First-principles data

Crystal, Space group, Functional, Ti 3d PDOS at EF (states/eV/Ti atom), Ta 5d PDOS at EF (states/eV/Ta atom), Mo 4d PDOS at EF (states/eV/Mo atom)
TiTaMo, No. 8, r2SCAN, 1.34, 0.96, 0.59